First-principles data

Al on Y's site next to interstitial O in cubic Y2O3 in Ia-3 (charge +1, spin 1/2, on the Y site with 6 O at a mean 2.28 Å, about C1 symmetry, nucleus: Al with 5 O at 1.82 to 2.09 Å, part of the defect, 3.03 Å from the atom with the most spin) was studied in r2SCAN on HSE06 geometries (remark: this charge is never the stable one; the isotropic part lacks core polarization), where its ²⁷Al isotropic hyperfine coupling constant equals -6.16 MHz and its ²⁷Al anisotropic hyperfine constant b (A∥ = a + 2b) equals 0.38 MHz.